First-principles data

formula; symmetry; method; 400–700 nm absorption cross section per volume of a sphere in water in the small-particle limit [μm²/μm³]; 700–1350 nm absorption cross section per volume of a sphere in water in the small-particle limit [μm²/μm³]
Cu3Ag; #12; r²SCAN; 31; 0.86
La2Mo2Si2C; #12; r²SCAN; 13; 4.6